compound, case, functional, remark, nuclear quadrupole interaction constant C_Q(¹¹⁵In) [MHz]
low-density a-InGaZnO4 model with ρ = 5.24 g·cm⁻³, "In atom (bonded to 5 O at 2.09 to 2.17 Å), quenched sample no. 6, free of defects", HSE06 on r2SCAN geometries, "such values missed their lab check, which had only other elements; a learned potential made the glass", -132